First-principles data

Al₂Au₃CuZr₂ (space group P3m1)
functional: r²SCAN
nearest neighbours (Cu–Al): 2.59 Å
nearest neighbours (Au–Al): 2.65 Å
nearest neighbours (Zr–Au): 2.78 Å
nearest neighbours (Zr–Cu): 2.83 Å

Y₃Cu₂CmO₈ (space group P4mm)
functional: r²SCAN
nearest neighbours (Cu–O): 1.93 Å
nearest neighbours (Y–O): 2.24 Å
nearest neighbours (Cm–O): 2.30 Å

BP₂Ru₂Sr₂ (space group C2/m)
functional: r²SCAN
nearest neighbours (Ru–B): 1.95 Å
nearest neighbours (Ru–P): 2.33 Å
nearest neighbours (Sr–B): 2.87 Å

Bi₃Cl₂KO₄ (space group Cmcm)
functional: r²SCAN
nearest neighbours (Bi–O): 2.21 Å
nearest neighbours (K–O): 2.70 Å
nearest neighbours (K–Cl): 3.16 Å

CaCl₄Cs₂ (space group I4/mmm)
functional: r²SCAN+rVV10
nearest neighbours (Ca–Cl): 2.66 Å
nearest neighbours (Cs–Cl): 3.40 Å

BaHg₂K₂Se₄ (space group C2/m)
functional: r²SCAN+rVV10
nearest neighbours (Hg–Se): 2.59 Å
nearest neighbours (Ba–Se): 3.22 Å
nearest neighbours (K–Se): 3.36 Å

Cs3Ce2US6 (space group C2/m)
functional: r²SCAN+rVV10
nearest neighbours (U–S): 2.85 Å
nearest neighbours (Ce–S): 2.88 Å
nearest neighbours (Cs–S): 3.50 Å

AlCaGa₃ (space group I4mm)
functional: r²SCAN
nearest neighbours (Ga–Al): 2.48 Å
nearest neighbours (Ca–Ga): 3.28 Å

CuGdMg (space group P6̄2m)
functional: r²SCAN
nearest neighbours (Mg–Cu): 2.73 Å
nearest neighbours (Gd–Cu): 3.04 Å

K3Sb (space group P63/mmc)
functional: r²SCAN+rVV10
nearest neighbours (K–Sb): 3.48 Å

GeIrSc (space group P6̄2m)
functional: r²SCAN
nearest neighbours (Ir–Ge): 2.53 Å
nearest neighbours (Sc–Ge): 2.78 Å

Cr₂MoV (space group Fm3̄m)
functional: r²SCAN
nearest neighbours (Mo–Cr): 2.58 Å
nearest neighbours (V–Cr): 2.58 Å

PRhY (space group P6̄m2)
functional: r²SCAN
nearest neighbours (Rh–P): 2.33 Å
nearest neighbours (Y–Rh): 3.05 Å

Ta6Cr5Fe (space group Immm)
functional: r²SCAN
nearest neighbours (Ta–Cr): 2.66 Å
nearest neighbours (Ta–Fe): 2.66 Å

Al₂GeLaPt (space group I4mm)
functional: r²SCAN
nearest neighbours (Pt–Al): 2.45 Å
nearest neighbours (Pt–Ge): 2.50 Å
nearest neighbours (La–Ge): 3.16 Å

Cu₂In₂La (space group C2/m)
functional: r²SCAN
nearest neighbours (Cu–Cu): 2.56 Å
nearest neighbours (Cu–In): 2.62 Å
nearest neighbours (La–Cu): 3.05 Å

AgPt₄ (space group R3̄m)
functional: r²SCAN
nearest neighbours (Ag–Ag): 2.77 Å
nearest neighbours (Pt–Pt): 2.77 Å

Er2Co7B3 (space group P6/mmm)
functional: r²SCAN
nearest neighbours (Co–B): 2.04 Å
nearest neighbours (Co–Co): 2.41 Å
nearest neighbours (Er–Co): 2.86 Å

spinel Cr₂LiO₄
functional: r²SCAN+U
nearest neighbours (Cr–O): 1.95 Å
nearest neighbours (Li–O): 1.96 Å

KTb(C₂O₄)(SO₄)·H₂O (space group P2₁/c)
functional: r²SCAN+rVV10
nearest neighbours (H–O): 0.98 Å
nearest neighbours (C–O): 1.25 Å
nearest neighbours (S–O): 1.47 Å
nearest neighbours (Tb–O): 2.30 Å
nearest neighbours (K–O): 2.72 Å

Cr₂Pt₉Rh (space group P4/mmm)
functional: r²SCAN
nearest neighbours (Cr–Pt): 2.73 Å
nearest neighbours (Pt–Pt): 2.75 Å
nearest neighbours (Rh–Pt): 2.76 Å

Ti9Nb4Al11 (space group Cmmm)
functional: r²SCAN
nearest neighbours (Ti–Nb): 2.70 Å
nearest neighbours (Al–Al): 2.76 Å
nearest neighbours (Ti–Ti): 2.79 Å

GdLiNiPb (space group F4̄3m)
functional: r²SCAN
nearest neighbours (Gd–Ni): 2.88 Å
nearest neighbours (Li–Pb): 2.88 Å

Au6Bi5 (space group Cmmm)
functional: r²SCAN
nearest neighbours (Au–Au): 2.66 Å
nearest neighbours (Au–Bi): 2.90 Å